First-principles data

[RPBE on rescaled rev-vdW-DF2 geometries] Br in place of one Si atom 0.3 Å below the Si-terminated C49-TiSi2(021) surface, axes a < c < b, Br relaxes off the site (remark: the same calculation in rev-vdW-DF2 missed its lab check on pure metals; the real surface would probably be partly covered by its own adatoms): reaction energy for substituting Br for Si, consuming HBr(g) and yielding ½ H₂(g) and Si(s) = -0.58 eV, segregation energy relative to the equivalent site 5.1 Å below the surface (negative if this site is favored) = -3.89 eV
[BEEF-vdW on rescaled rev-vdW-DF2 geometries] Ir substituted for one Si atom 0.6 Å below the Si-terminated hexagonal MoSi₂(10-11) surface (remark: the same calculation in rev-vdW-DF2 missed its lab check on pure metals): E_sub (Ir replacing Si, solid Ir and Si as references) = 0.89 eV, segregation energy relative to the equivalent site 4.5 Å below the surface (negative if this site is favored) = -0.92 eV
[RPBE on rescaled rev-vdW-DF2 geometries] Al-terminated NiAl(100) surface with one Al atom at 2.9 Å depth replaced by Ga (remark: the same calculation in rev-vdW-DF2 missed its lab check on pure metals; the clean slab may be magnetic): E_subst for Ga replacing Al, with μ(Ga) = E(GaH₃, gas) − (3/2)E(H₂, gas) and μ(Al) = E(solid Al) per atom = -0.56 eV
[rev-vdW-DF2] stepped Rh(211) with one Rh atom at a depth of 0.7 Å replaced by Zr (remark: this method missed its lab check on pure metals): E_sub (Zr replacing Rh, solid Zr and Rh as references) = -2.78 eV, segregation energy relative to the equivalent site 4.5 Å below the surface (negative if this site is favored) = -0.82 eV
[r2SCAN meta-GGA] substitutional silicon on an tantalum site in a-Ir₄₅Ta₅₅, averaged over sites (remark: not checked against measurements; a learned potential made the glass; only 2 sites gave a value): energy of substitution with Si and Ta chemical potentials taken from the bulk elements = -0.69 eV
[r2SCAN+rVV10 on rescaled rev-vdW-DF2 geometries] Hf substituting for one Ru atom at a depth of 4.2 Å in Al/Ru-terminated RuAl(110) (remark: the same calculation in rev-vdW-DF2 missed its lab check on pure metals; the slab may have a lower magnetic state): E_sub (Hf replacing Ru, solid Hf and Ru as references) = 0.17 eV
[rev-vdW-DF2] Ni in place of one Ru atom 0.3 Å below the Ru(10-11) surface (remark: this method missed its lab check on pure metals): energy change on replacing one Ru with Ni (solid Ru and ferromagnetic solid Ni reservoirs) = -0.19 eV, segregation energy relative to the equivalent site 4.4 Å below the surface (negative if this site is favored) = -0.57 eV
[r2SCAN+rVV10 on rescaled rev-vdW-DF2 geometries] Hf substituting for one Ni atom in the outermost layer of the ferromagnetic Ni(111) surface (remark: the same calculation in rev-vdW-DF2 missed its lab check on pure metals): E_f(Hf_Ni) vs. solid Hf and FM bulk Ni = -1.23 eV, segregation energy relative to the equivalent site 4.0 Å below the surface (negative if this site is favored) = -0.45 eV
[rev-vdW-DF2] Si on one N site 2.1 Å below the TiN(100) surface (remark: this method missed its lab check on pure metals): E_f(Si_N) with μ_Si from bulk Si and μ_N = E(NH₃, g) − 3/2 E(H₂) = 5.78 eV
[rev-vdW-DF2] Si-terminated ZrSi₂(021) with one Zr atom 1.1 Å below the surface replaced by Ir, c < a < b setting (remark: this method missed its lab check on pure metals): E_sub (Ir replacing Zr, solid Ir and Zr as references) = 1.23 eV, segregation energy relative to the equivalent site 4.6 Å below the surface (negative if this site is favored) = -1.61 eV
[BEEF-vdW on rescaled rev-vdW-DF2 geometries] Cu in place of one N atom 2.4 Å below the N-terminated ε-TaN(10-11) surface (remark: the same calculation in rev-vdW-DF2 missed its lab check on pure metals): E_f(Cu_N) with μ_Cu from bulk Cu and μ_N = E(NH₃, g) − 3/2 E(H₂) = 5.68 eV, segregation energy relative to the equivalent site 4.8 Å below the surface (negative if this site is favored) = -0.82 eV
[RPBE on rescaled rev-vdW-DF2 geometries] H substituting for one Mo atom at a depth of 4.4 Å in Mo(110), vacancy formation included, H at the side of the vacancy (remark: the same calculation in rev-vdW-DF2 missed its lab check on pure metals): substitution energy E_sub, H on Mo site, μ_H = ½ μ(H₂, gas), μ_Mo = μ(bulk Mo) = 2.53 eV
[RPBE on rescaled rev-vdW-DF2 geometries] W_Si defect 2.6 Å beneath the Si/Ti-terminated (0001) surface of Ti₅Si₃ (remark: the same calculation in rev-vdW-DF2 missed its lab check on pure metals): E_sub (W replacing Si, solid W and Si as references) = 2.79 eV
[r2SCAN+rVV10 on rescaled rev-vdW-DF2 geometries] Zr in place of one Si atom 2.7 Å below the Si-terminated IrSi(011) surface, axes b < a < c (remark: the same calculation in rev-vdW-DF2 missed its lab check on pure metals; a whole plane shifted sideways, so it may depend on the slab's size): E_sub (Zr replacing Si, solid Zr and Si as references) = 0.01 eV
[r2SCAN+rVV10 on rescaled rev-vdW-DF2 geometries] Co/Si-terminated CoSi₂(110) with one outermost Co atom replaced by Mo (remark: the same calculation in rev-vdW-DF2 missed its lab check on pure metals): E_f(Mo_Co) vs. solid Mo and FM bulk Co = 1.18 eV
[r2SCAN+rVV10 on rescaled rev-vdW-DF2 geometries] Si/Ti-terminated TiSi(210) with one outermost Si atom replaced by Ag, b shortest, a longest axis (b < c < a) (remark: the same calculation in rev-vdW-DF2 missed its lab check on pure metals): E_sub (Ag replacing Si, solid Ag and Si as references) = 2.38 eV, segregation energy relative to the equivalent site 5.0 Å below the surface (negative if this site is favored) = -0.24 eV